Calculated properties

NbSi2 (P6_222), C40 structure, uniaxial tension along [10-10], all other stress components relaxed by r²SCAN -> dilatation at 15% applied strain in tension 10.1 %, dilatation at 17.5% applied strain in tension 11.7 %, dilatation at 20% applied strain in tension 13.7 %
β-Si3N4(0001) with 6.0 NH2 and 6.0 NH per nm², C atom (in a molecule with no bond to the surface; bonded to 3 H and N; one of 4 alike) of intact adsorbed W(NtBu)2(NMe2)2, coverage 0.67 per nm² by r²SCAN on r²SCAN+rVV10 geometries -> ground-state partial charge on C from Bader analysis 0.35 e, net Bader charge of the core-ionized carbon atom, core-hole charge included -0.79 e, Bader electron gain ΔN of the adsorbate in response to core ionization (overestimates the transferred charge) 0.06, spread of the C 1s initial-state shifts across like atoms (highest minus lowest) 0.22 eV
thermal ALD of Ir on Ir(211) from Ir(hfac)(CO)2, then O2, then H2, doses: 10 Pa for 2 s then 100 Pa for 10 s then 100 Pa for 10 s, with 5 s purges, hfac: hexafluoroacetylacetonate by a mean-field microkinetic model on optB88-vdW//rev-vdW-DF2 (worse than guessing on published processes) (remark: this model missed its lab check; every site acts as a step edge in the model; the precursor already loosens a ligand as it lands; the model has no sink for the precursor's carbon, so any that stays limits growth) -> minimum temperature of the ALD window, scanned from 50 to 400 °C 125 °C
w-Zn0.67Mg0.33O with 12.5% Sc and 6.25% compensating vacancies on the cation sublattice, fully relaxed, single Zn23Mg16Sc6O48 SQS by r²SCAN+rVV10 (remark: not checked against measurements) -> cell length a 3.341 Å, c-axis length 4.899 Å
amorphous SiO2 surface with 1.4 free OH/nm², etch step (*O)2SiF2 + Cl2(g) → (*O)SiClF2 + *OCl (Cl2 breaking the Si-O back bond; once the site has reacted with 1 HF), Si center, neighbors before reaction F (1.58 Å), F (1.58 Å), O (1.59 Å) and O (1.61 Å), scission of the 1.61 Å bond, 1.45 nm² cell by transition-state theory on r²SCAN+rVV10 (remark: this method missed its lab check on barriers; a lower path may exist; one patch of a glass that a learned potential made; one site of one small amorphous model; other bonds change too; the surface is metastable, as it has a lower form) -> log10 of the rate of passage through the TS in s⁻¹ per free site from the gas-phase reactant at 1 Torr and 25 °C -39.5, log10 of the rate of passage through the TS in s⁻¹ per free site from the gas-phase reactant at 1 Torr and 250 °C -21.6, log10 of the rate of passage through the TS in s⁻¹ per free site from the gas-phase reactant at 1 Torr and 600 °C -12.0, log₁₀ of the surface reaction rate constant k (s⁻¹) from the adsorbed state at 25 °C -35.5, log₁₀ of the surface reaction rate constant k (s⁻¹) from the adsorbed state at 250 °C -15.2, log₁₀ of the surface reaction rate constant k (s⁻¹) from the adsorbed state at 600 °C -4.5
Sc,P-codoped polar orthorhombic HfO2 (Pca2₁) with 6.25% Sc and 6.25% P on the cation sites, mechanically free, single Hf28Sc2P2O64 SQS, monodomain, long axis as 1, polarization as 3, sign of P taken from the fluorite reference by r²SCAN+rVV10 (remark: not checked against measurements) -> e33 piezoelectric coefficient -1.42 C/m2, e31 piezoelectric coefficient -1.41 C/m2, e32 piezoelectric coefficient -1.66 C/m2, e15 piezoelectric coefficient -0.31 C/m2, e24 piezoelectric coefficient 0.80 C/m2
surface reaction NH3_ads + O_ads → NH2_ads + OH_ads on Al-terminated Ni2Al3(10-11) by harmonic transition-state theory on r²SCAN+rVV10//rev-vdW-DF2 (remark: the same calculation in rev-vdW-DF2 missed its lab check on barriers) -> base-10 logarithm of the per-site forward rate constant in s⁻¹ at 200 °C and unit coverages 8.3, base-10 logarithm of the per-site forward rate constant in s⁻¹ at 300 °C and unit coverages 8.9, base-10 logarithm of the per-site forward rate constant in s⁻¹ at 400 °C and unit coverages 9.3, log10 of the reverse rate coefficient in s⁻¹ per surface site at 300 °C, for unit coverages of the reacting species 8.0
wurtzite GaN (P6_3mc), In(Ga)-Va(N) associate, charge +2, spin 1/2, about Cs symmetry, nucleus: Ga with 3 N at 1.88 to 1.89 Å, 3.32 Å from the atom with the most spin, mean of 2 alike by PBEsol on HSE06 geometries (remark: rough, as it's sensitive to the k-mesh; the isotropic part lacks core polarization) -> ⁶⁹Ga isotropic hyperfine coupling 17.8 MHz, b(⁶⁹Ga) (axial hf term, A∥ = a + 2b) 19.1 MHz